Calculated properties

Crystal	Symmetry	Case	Functional	Result
In₂WO₄	P3̄m1	inner-shell 1s electrons of O atoms	HSE06	binding energy below the valence band edge 528.71 eV
monoclinic SrAl₂Si₂O₈	C2/c	inner-shell 3d electrons of Sr atoms, reference: strontium, in space group 225	r2SCAN	binding energy below the valence band edge 132.00 eV; core-level shift (CLS) -2.20 eV; initial-state CLS -4.63 eV; screening correction to the initial-state core-level shift 2.42 eV
Ba₃W₂O₉	R3̄c	inner-shell 3d electrons of Ba atoms, reference: barium, in space group 229	r2SCAN	binding energy below the valence band edge 778.37 eV; core-level shift (CLS) -2.13 eV; initial-state CLS -4.16 eV; screening correction to the initial-state core-level shift 2.03 eV
ZrSe₃	Cmcm	inner-shell 3d5/2 electrons of Zr atoms	HSE06	binding energy below the valence band edge 178.96 eV
zinc-blende ZnTe	-	inner-shell 2p electrons of Zn atoms, reference: zinc, in space group 194	r2SCAN	binding energy below the valence band edge 1021.61 eV; core-level shift (CLS) -0.19 eV; initial-state CLS -1.06 eV; screening correction to the initial-state core-level shift 0.88 eV
La₂O₂Te	I4/mmm	inner-shell 1s electrons of O atoms	HSE06	binding energy below the valence band edge 528.04 eV
La₂Sn₂O₇	Fd3̄m	inner-shell 1s electrons of O atoms, reference: IrO2, in space group 136	r2SCAN	binding energy below the valence band edge 527.79 eV; core-level shift (CLS) -2.21 eV; initial-state CLS -3.68 eV; screening correction to the initial-state core-level shift 1.47 eV
Ca₃MgO₄	Pmmm	inner-shell 1s electrons of O atoms, reference: IrO2, in space group 136	r2SCAN	binding energy below the valence band edge 527.67 eV; core-level shift (CLS) -2.33 eV; initial-state CLS -4.18 eV; screening correction to the initial-state core-level shift 1.85 eV